HISS gives a regular Si-Si bond with added N near the interface of SiO2 on Si(001) (model 2) (1.9 Å into the Si from interface 1) (remark: one site in one model; the defect moves or rebonds away from this site; not checked against measurements) an Eb(N) at constant q = +1 (vs. free N atom, Eb > 0 means bound) of 8.15 eV, a binding energy relative to an isolated N atom with the Fermi level at the Si valence band maximum (positive = bound) of 6.83 eV and a BE relative to gas-phase atomic N (EF = (EC + EV)/2 of Si, positive = favorable binding) of 6.12 eV.
HISS predicts that defect complex of an oxygen vacancy and an added nitrogen atom near the a-Al₂O₃/a-InGa₃Zn₂O₈ heterointerface (d_int = 0.8 Å (in a-InGa₃Zn₂O₈, from interface #2)) (remark: one site in one model; a lower structure may be missing; the passivant doesn't stay bonded at the defect; includes a wider rearrangement of the stack; an unsure charge correction; not checked against measurements) has an energy required to remove the N atom to a free atom, with the Fermi level at the VBM of amorphous InGa₃Zn₂O₈ of 9.12 eV and an Eb(N) at EF = midgap of a-InGa₃Zn₂O₈ (vs. free N atom, Eb > 0 means bound) of 3.40 eV.
HISS gives the oxygen vacancy complexed with nitrogen in the vicinity of the interface of amorphous Al₂O₃ with bixbyite-type In₂O₃(001) (d_int = 0.1 Å (in a-Al₂O₃, from interface #1)) (remark: one site in one model; includes a wider rearrangement of the stack; the defect moves or rebonds away from this site; not checked against measurements) an Eb(N) at constant q = +1 (vs. free N atom, Eb > 0 means bound) of 3.39 eV.
hybrid DFT (HSE06) gives defect complex of an oxygen vacancy and an added nitrogen atom near the a-HfO₂/a-In₂O₃ heterointerface (d_int = 2.0 Å (in a-HfO₂, from interface #1)) (remark: one site in one model; a lower state of another sort isn't counted; a lower structure may be missing; includes a wider rearrangement of the stack; not checked against measurements) an Eb(N) at constant q = +2 (vs. free N atom, Eb > 0 means bound) of 2.78 eV and a N binding energy with EF at the conduction band edge of a-In₂O₃ (free-atom reference, positive = bound) of 2.82 eV.